Simulation summary

1. Ca1 F4 Pb1 [No. 123]: DFT (r2SCAN) transverse acoustic velocity v_T in polycrystalline form 2.375 km/s, Debye temperature (elastic) 318.8 K
2. Nb3Co2Al3 [P-62m]: DFT-PBEsol transverse acoustic velocity v_T in polycrystalline form 3.422 km/s, Debye temperature (elastic) 461.2 K
3. Ru2CuAl [Fm-3m]: DFT-PBEsol transverse acoustic velocity v_T in polycrystalline form 3.273 km/s, Debye temperature (elastic) 465.2 K
4. Be4SO3 [P-43m]: DFT-PBEsol transverse acoustic velocity v_T in polycrystalline form 6.354 km/s, Debye temperature (elastic) 1024 K